1. O vacancy with 2 N in place of 2 O beside it near the interface of orthorhombic Hf0.5Zr0.5O2(100) on amorphous SiO2, in o-Hf<sub>0.5</sub>Zr<sub>0.5</sub>O<sub>2</sub>, 0.3 Å away from interface 1: HSE06 (remark: one site in one model; a metastable level; includes a wider rearrangement of the stack; this method missed its lab check) trap level E<sub>t</sub>(+3/+2) referenced to E<sub>V</sub> of orthorhombic Hf<sub>0.5</sub>Zr<sub>0.5</sub>O<sub>2</sub> 1.95 eV